Calculations on a nanosheet of TaSSe [P63mc, #186] (4 layers) with SCAN yield a density of states N(E) averaged over approximately E_F ± 0.2 eV of 0.741 states/eV per atom.

Calculations on a nanosheet of BN [P-6m2, #187] (2 layers) with rev-vdW-DF2 yield a hole effective mass (harmonic mean over directions) of 1.313 m_0.

Calculations on the neutral point defect Va(Hf) (site 1 of 3) in HfSiC2 [P3m1, #156] (36-atom cell, from the pure elements) with GGA-PBEsol yield a defect formation energy of 7.64 eV.

With GGA-PBEsol, we obtain for GaAlNAs [P3m1] a density of states N(E) averaged over approximately E_F ± 0.4 eV of 0.150 states/eV per atom.